Calculated properties

[r2SCAN meta-GGA] LaPt3PdB (P-31m, No. 162), neutral antisite platinum on the boron sublattice (Pt_B), 36-atom cell: average outward movement of the atoms coordinating the defect site = 0.304 Å, displacement d_max of the most displaced host atom = 0.347 Å
[r2SCAN meta-GGA] TaNb5As2P4 (P1), neutral Ta vacancy, 48-atom cell: average outward movement of the atoms coordinating the defect site = -0.012 Å, displacement d_max of the most displaced host atom = 0.071 Å
[r2SCAN meta-GGA] Ba2Sr8Mg (P4/mmm), neutral Sr vacancy (site 2 of 3), 33-atom cell: average outward movement of the atoms coordinating the defect site = -0.009 Å, displacement d_max of the most displaced host atom = 0.182 Å
[r2SCAN meta-GGA] Nb2MoAlC2 (P3m1, No. 156), neutral carbon-site vacancy (V_C) (site 4 of 4), 48-atom cell: average outward movement of the atoms coordinating the defect site = -0.043 Å, displacement d_max of the most displaced host atom = 0.074 Å